crystal; space group; system; functional; remark; result
cubic MgO; Fm3̄m, #225; Li–vacancy complex (Li_Mg–V_O), charge 0, spin 1/2, about C4v symmetry, nucleus: O with 6 Mg at 2.09 to 2.13 Å, 2.09 Å from the atom with the most spin, mean of 4 alike; PBEsol on HSE06 geometries; -; "isotropic ¹⁷O hyperfine constant A_iso -18.6 MHz; ¹⁷O anisotropic HFCC A_aniso (A∥ = A_iso + 2A_aniso) -3.16 MHz; nuclear quadrupole coupling constant of ¹⁷O -0.52 MHz; spin-up minus spin-down electron count in the atom's Voronoi cell 0.023 electrons"
β-Si₃N₄(101̄0) covered with NH₂ (4.5 nm⁻²) and NH (4.5 nm⁻²); -; band of the bend of NH bonded to Hf and Si (one mode per cell) at the reacting site after the step N-H* + Hf(NMe2)4 → N-Hf(NMe2)3* + HNMe2, slab model with a cell area of 1.3 nm²; rev-vdW-DF2; "not checked against measurements; the product may have lower forms"; per-cell infrared absorption intensity for light polarized normal to the surface 70 km/mol
Al(111) (clean surface); -; "Cl atom (in Cl4W; bonded to W, and to Al of the surface; one of 2 alike) of the adsorbed product of the step WCl5 → WCl4* + Cl*, at a coverage of 0.91/nm²"; r²SCAN ΔSCF on r²SCAN+rVV10 geometries; "its lab check passed, but had no case like this; the product may have lower forms"; Cl 2p3/2 binding energy (referenced to the Fermi level, calibrated to one measured line) 199.04 eV
bare Ge(100), with buckled dimers (p(2×2)); -; "Cl atom (in Cl2P; bonded to P; one of 2 alike) of reacted PCl3 (split into Cl2P (on Ge) and Cl (on Ge)), coverage 0.78 per nm²"; PBEsol ΔSCF on r²SCAN+rVV10 geometries; "its lab check passed, but had no case like this; other products may be lower; less sure, as electrons probably drifted into a level that the hole pulls down"; Cl 2p3/2 binding energy (referenced to the vacuum level of the adsorbate-free surface, calibrated to one measured line) 204.12 eV
otherwise H-saturated Si(110) surface; -; band of the Ge-B stretch of BH2 bonded to Ge (one mode per cell) at the reacting site after the step BH3(g) → BH2* + H* (at two bonded surface atoms (bare Ge and bare Ge)), slab model with a cell area of 1.3 nm²; rev-vdW-DF2; "not checked against measurements; the product may have lower forms"; per-cell infrared absorption intensity for light polarized normal to the surface 1.1 km/mol
amorphous In-Ga-Zn-O (In:Ga:Zn = 5:1:3); -; In atom (bonded to 5 O at 2.05 to 2.25 Å), melt-quench model no. 5, without defects; HSE06 on r²SCAN geometries; "such values missed their lab check, which had only other elements; a learned potential made the glass"; C_Q (e²qQ/h) of ¹¹⁵In 261 MHz
non-crystalline As₂Se₃; -; reaction As-As + HCl → As-Cl + H-As of one molecule with one As-As bond, at one 2.53 Å bond picked for a low product, with the attacked As bonded to 2 Se and 1 As, and the leaving As to 1 Se and 2 As at angles of 85° and 95° to the bond; transition-state theory on r²SCAN+rVV10; "not checked against measurements; a learned potential made the glass; may be several orders of magnitude too high; no tunnelling or back reaction"; "base-10 logarithm of the unimolecular rate constant in s⁻¹ for reaction of the pre-reactive complex at 25 °C -8.9; log₁₀ k_eff (effective rate per bond in s⁻¹, equilibrium with 1 bar gas, 25 °C) -16.9"
interstitial metal atom, Be, in organosilicate low-k dielectric (SiCOH) with [CH3]/[Si] = 2/3; -; q = +2, midgap Fermi level, mean over the most stable site in each supercell; DD-PBE0 on r²SCAN geometries; "not checked against measurements; the glass is a bond-switching model"; solution energy relative to an isolated Be atom -3.06 eV
monoclinic HfO2; P21/c; Sn on Hf's site next to interstitial Cu, in its lowest form at each charge; r²SCAN; not checked against measurements; "relaxation volume (charge state +2, electron reservoir at the VBM) 7.1 Å3; defect relaxation volume in charge state +2 at E_F = E_CBM 8.8 Å3"
3C-SiC; -; Ag-for-Si substitution (Ag_Si), overall spin moment 3 μB when the defect charge is 0, 2 μB when it is -1; DD-r²SCAN + one-dimensional multiphonon theory with HSE06 coupling; "the spin is unsure; other routes probably dominate; such values missed their lab check badly, and real capture can be far faster"; σ_p(T = 300 K) for direct multiphonon capture of a hole at a defect of charge -1 5.5e-24 cm²
free-standing (201) slab of antipolar orthorhombic (Pbca) Hf₀.₅Zr₀.₅O₂ with 8 cation layers; -; indices defined for lattice constants 10.0, 5.2, 5.1 Å, hafnium and zirconium occupying alternate planes, double-sided adsorption with 3 H₂O per side in a 75 Å² cell; r²SCAN+rVV10; "the same calculation in HSE06 missed its lab check; sensitive to the arrangement of H; the k-mesh can miss a band edge"; "depth of the bulk valence band maximum below the higher of the two surface vacuum levels 7.30 eV; bulk-based ionization potential (IP) of the surface with lower E_vac 6.95 eV"
amorphous InZnO_x (In/Zn = 1/2); -; "In atom (with a share of the trapped electrons; neighbours O at 2.11, 2.15, 2.26 and 2.31 Å; nearest metal In at 2.86 Å; 4.88 Å from the defect) at interstitial H (charge -1; as a hydroxyl; nearest metals Zn at 2.2 Å, Zn at 2.2 Å, Zn at 2.6 Å, In at 2.7 Å and In at 2.9 Å)"; r²SCAN; "not checked against measurements; a learned potential made the glass; it may ionize in a larger cell; metals trap two of the electrons, and in HSE06 such forms are almost never as stable as charge +1; without the cell's charged background, about 0.2 eV higher per unit of positive charge; with the core hole its sign may differ"; "initial-state In 1s core-level shift (CLS) from the mean In binding energy in the defect-free film 0.25 eV; initial-state chemical shift of the In 1s XPS binding energy from the same atom's defect-free value 0.39 eV"